Computed values

compound & symmetry & case & functional & remark & result \\
\hline
amorphous InGaZnO4 with a low mass density of 5.53 g cm⁻³ & - & O atom (bonded to 3 In; 3.18 Å from the defect) at an O vacancy (charge 0; the missing O was bonded to 1 In, 1 Ga and 1 Zn; nearest metals Zn at 1.4 Å, Ga at 1.7 Å, In at 1.9 Å, Zn at 2.8 Å and Zn at 3.4 Å) & r2SCAN & such values missed their lab check; a learned potential made the glass & quadrupole coupling C_Q of ¹⁷O 4.05 MHz; field-gradient asymmetry η 0.59 \\
alpha-quartz SiO2 & P3221 & hydrogen interstitial defect neighboring a substitutional arsenic impurity at the silicon site, total spin moment of 1 μB in the -1 charge state and 0 μB in the -2 charge state, with a metastable structure in the -2 charge state & DD-r²SCAN & it has rearranged away from the named sites; one charge is never the lowest (negative U); the pair isn't bound at some charges; such values missed their lab check & relaxation energy (charge -1, from the geometry of charge -2) 1.28 eV; Huang Rhys factor (charge -1, from the geometry of charge -2) 52; effective phonon energy (charge -1, along the -1/-2 configuration coordinate) 19 meV; relaxation energy (charge -2, from the geometry of charge -1) 1.39 eV; Huang Rhys factor (charge -2, from the geometry of charge -1) 52; effective phonon energy (charge -2, along the -1/-2 configuration coordinate) 21 meV \\